Calculations on trigonal NaTl2CrCl6(11-20) surface (P-3m1) (10.3 Å thick film) with HSE06 yield a VBM depth below vacuum of 7.79 eV.

Calculations on the (11-20) surface of SrAl (R-3m) (6.7 Å film) with LDA yield a workfunction of 3.27 eV.

Calculations on Mn8GaGe3 (Amm2) with r²SCAN (remark: doubtful: the cell and its end members may not have kept one structure) yield an E_mix (ref. Mn2Ge and Mn2Ga, both I4/mmm) of 3.824 meV/atom.

With HISS, we obtain for zinc at the aluminum position in a sheet of aluminium trichloride (1 of 8 replaced) a VBM depth below vacuum of 8.94 eV.

Calculations on neutral aluminum on the gallium site (next to 4 N) in trigonal Ga2Al6N7P (P3m1) (48-atom simulation cell, with respect to the elemental phases) with PBEsol yield an E_form of -1.72 eV.

Calculations on a sheet of Mn3PtS8 (R-3m) (1 layer) with r²SCAN+rVV10 (remark: doubtful) yield an effective mass of electrons of 0.59 m₀.

Calculations on Au substituting for Co in TaCo2Al (Fm-3m) (1 in 16) with PBEsol yield a density of states within about 0.4 eV of the Fermi energy of 0.598 states/eV per atom, a spin polarisation near the Fermi level of -8.10 %, a total spin moment m_s of the cell of 14.01 Bohr magnetons and a maximum local spin moment of 1.027 Bohr magnetons.

Calculations on monoclinic Mg5ZnIn2 (C2/m) with HSE12 yield a density of states within about 0.4 eV of the Fermi energy of 0.320 states/eV per atom.

Calculations on orthorhombic CrMoAg6S8 (Amm2) with OFR2 yield a maximum local spin moment of 1.810 Bohr magnetons.

With HSE12, we obtain for trigonal Sc3RhGa3Si2 (P31m) a density of states within about 0.4 eV of the Fermi energy of 0.214 states/eV per atom.

With PBEsol, we obtain for tetragonal MoPt4(100) surface (I4/m) (12.4 Å thick film) a density of states within about 0.2 eV of the Fermi energy of 0.788 states/eV per atom.

With HSE06, we obtain for the (101) surface of CoPd4Al5 (P4/mmm) (8.7 Å film) a theoretical band gap of 0.00 eV.